{"formula": "amorphous In-Ga-Zn oxide (In:Ga:Zn = 2:3:1)", "case": "O atom (bonded to 1 In and 2 Ga; 2.95 Å from the defect) at an O vacancy with one H 3.9 Å away (charge -1; as H on metal; the missing O was bonded to 1 In, 2 Ga and 1 Zn; the metals nearest to the vacant site are Zn at 1.5 Å, Ga at 1.8 Å, Ga at 2.1 Å, Zn at 2.6 Å and In at 3.6 Å)", "xc": "LAK on r²SCAN geometries", "remark": "such values missed their lab check; a learned potential made the glass; metals trap two of the electrons, and in HSE06 such forms are almost never as stable as charge +1", "¹⁷O QCC (C_Q) [MHz]": 2.86}